Ag3Br5 (P-1) by r2SCAN+rVV10 -> effective electron mass at 12° to the c direction 0.12 mₑ, electron effective mass at 12° from the normal to the bc plane 2.1 mₑ, me* (⊥ ac) 18 mₑ